Simulation summary

formula, space group, method, remark, enthalpy of mixing ΔH_mix from the Immm end members Sn3SeTe2 and Sn3SeS2 [meV per atom]
monoclinic Sn3SeTeS, C2, r2SCAN+SOC, doubtful: the cell and its end members may not have kept one structure, 17.3